Computed values

According to rev-vdW-DF2, the reaction Rh(cod)(Cp)* → Rh(Cp)* + cod* on Rh(111) precovered with 5.1 O per nm² (1.57 nm² cell, cod: 1,5-cyclooctadiene) (remark: this method missed its lab check on clean surfaces' barriers; any barrier to entering the layer is left out; DFT didn't follow the whole path) has an Ea,app (from the gas-phase reactant) of 0.17 eV. According to rev-vdW-DF2, the reaction Mo(C6H6)2* → Mo(cyclo[CCHCHCHCHCH])(C6H6)* + H* on Mo(110) precovered with 4.6 H per nm² (supercell area of 1.75 nm²) (remark: this method missed its lab check on clean surfaces' barriers; any barrier to entering the layer is left out) has an Ea,app (from the gas-phase reactant) of -1.21 eV.